Within SevenNet-l3i5 (machine-learned potential), monoclinic SnGeSi4O12 in #5 is found to have a bulk modulus of 33 GPa.